Simulation summary

Task: estimate the transition-state theory on HSE06-D3(BJ)//r2SCAN+rVV10 result for the reaction O-H* + AlMe3 → O-AlMe2* + CH4 (AlMe3 = trimethylaluminium) on methylated a-SiO2 (SiOCH model) with 2.8 Si-CH3 and 1.4 OH per nm² (at a gas pressure of 10 Pa, in a 1.45 nm² simulation cell) (remark: r2SCAN+rVV10 missed its lab check on sticking probabilities; one patch of a glass that a learned potential made; the slab may have a lower form).
Answer: log10 of the net turnover frequency in s⁻¹ at 150 °C, neglecting competing reactions 4.5, log10 of the net turnover frequency in s⁻¹ at 250 °C, neglecting competing reactions 4.4, log10 of the net turnover frequency in s⁻¹ at 350 °C, neglecting competing reactions 4.0 and log10 of the net turnover frequency in s⁻¹ at 450 °C, neglecting competing reactions 3.5

Task: estimate the r2SCAN+rVV10//rev-vdW-DF2 result for the reaction Ru(acac)2(CO)2* → Ru(acac)(CO)2* + acac* on Ru(0001) precovered with 1.3 acac per nm² (1.59 nm² cell, acac: acetylacetonate) (remark: the same calculation in rev-vdW-DF2 missed its lab check on clean surfaces' barriers; the barrier may be too high, as the path starts above the reactants' lowest state; any barrier to entering the layer is left out; the saddle is mainly another motion than the bond's breaking).
Answer: Ea,app (from the gas-phase reactant) -2.45 eV